DFT results

At the HISS level, the oxygen vacancy with an added fluorine atom near the interface of monoclinic HfO₂(001) deposited on amorphous SiO₂ (1.5 Å into the monoclinic HfO2 from interface 1) (remark: one site in one model; not checked against measurements) shows a dissociation energy for release of a free F atom, defect charge q = +1 in both initial and final states of 7.48 eV, a dissociation energy for release of a free F atom, defect charge q = 0 in both initial and final states of 6.27 eV, a dissociation energy for release of a free F atom, defect charge q = -1 in both initial and final states of 6.90 eV and a binding energy (positive if bound) relative to a free F atom (Fermi level at the CBM of monoclinic HfO2) of 6.90 eV.
At the r²SCAN+rVV10 level, the F-decorated V_O near the interface of amorphous Al₂O₃ on SnO(001) (1.1 Å into the amorphous Al2O3 from interface 1) (remark: one site in one model; includes a wider rearrangement of the stack; not checked against measurements) shows a dissociation energy for release of a free F atom, defect charge q = 0 in both initial and final states of 5.34 eV.
According to r2SCAN meta-GGA, V_O with added F near the a-HfO₂/a-Al₂O₃ interface (5.5 Å into the amorphous HfO2 from interface 1) (remark: one site in one model; includes a wider rearrangement of the stack; not checked against measurements) has a dissociation energy for release of a free F atom, defect charge q = +1 in both initial and final states of 7.31 eV and a binding energy of F relative to a free F atom (positive if bound), Fermi level at the CBM of amorphous HfO₂ of 6.21 eV.
According to HISS, C on O's site with added F near the interface of amorphous Al2O3 on amorphous InGaZnO4 (1.2 Å into the amorphous InGaZnO4 from interface 1) (remark: one site in one model; its depth differs with its charge; includes a wider rearrangement of the stack; not checked against measurements) has a dissociation energy for release of a free F atom, defect charge q = -1 in both initial and final states of 5.19 eV.
According to HSE06 hybrid DFT, a •N≡Ga2Al dangling bond with an added F, near the interface of Si₃N₄ on polar-face Al₀.₂₅Ga₀.₇₅N (1.0 Å into the Al0.25Ga0.75N from interface 2, the N face, (000-1), of Al0.25Ga0.75N against Si3N4) (remark: one site in one model; a nearby site is lower; a lower state of another sort isn't counted; the site was built around H, so may be tight; a lower structure may be missing; the passivant doesn't stay bonded at the defect; the defect moves or rebonds away from this site; its depth differs with its charge; not checked against measurements) has a dissociation energy for release of a free F atom, defect charge q = 0 in both initial and final states of 3.47 eV.
At the HISS level, a near-interfacial N-DB (backed by 2 Si, F added) in the Si₃N₄/Si(001) stack (4.1 Å into the amorphous Si3N4 from interface 2) (remark: one site in one model; the site was built around H, so may be tight; a lower structure may be missing; not checked against measurements) shows a dissociation energy for release of a free F atom, defect charge q = 0 in both initial and final states of 1.68 eV, a F detachment energy to a free atom (electron chemical potential at the Si valence band top, positive if bound) of 1.56 eV, an E_bind (isolated F atom reference, EF = EV + Eg/2 of Si, > 0 if bound) of 0.85 eV and a binding energy referenced to a single F atom in vacuum (n-type limit with EF at the Si CBM, positive for exothermic binding) of 0.15 eV.
At the HISS level, W_Ga + F near the interface of amorphous HfO₂ on amorphous InGaZnO₄ (2.8 Å into the amorphous InGaZnO4 from interface 1) (remark: one site in one model; not checked against measurements) shows a dissociation energy for release of a free F atom, defect charge q = +1 in both initial and final states of 4.17 eV and a binding energy of F relative to a free F atom (positive if bound), Fermi level at the CBM of amorphous InGaZnO₄ of 4.17 eV.
According to HISS, a near-interface V_N–F defect in the SiO₂/GaN(1-100) stack (0.5 Å into the GaN from interface 1) (remark: one site in one model; the defect moves or rebonds away from this site; includes a wider rearrangement of the stack; not checked against measurements) has a binding energy with respect to free atomic fluorine (positive if favorable) for a Fermi level at the GaN valence band edge of 2.04 eV and an energy released on binding a free F atom with the Fermi level in the middle of the GaN band gap of 4.07 eV.